SiOCH, modeled as methylated amorphous SiO2 with 2.8 Si-CH3 and 1.4 OH per nm², (1,3-cyclohexadiene)(p-cymene)ruthenium adsorbed on a full inhibitor layer of bis(dimethylamino)dimethylsilane (bound by SiMe2(NMe2)2 + H* → SiC4H12N* + C2H7N; 0.7 per nm²), cell footprint 1.45 nm² by transition-state theory on optB88-vdW//r2SCAN+rVV10 (remark: not checked against measurements; one patch of a glass that a learned potential made; the slab may have a lower form; with estimated vibrations) → Arrhenius activation energy of molecular desorption (250 °C) 1.02 eV, log10 of the rate constant of molecular desorption in s⁻¹ (150 °C) 6.7, log10 of the rate constant of molecular desorption in s⁻¹ (250 °C) 9.1, log10 of the rate constant of molecular desorption in s⁻¹ (350 °C) 10.7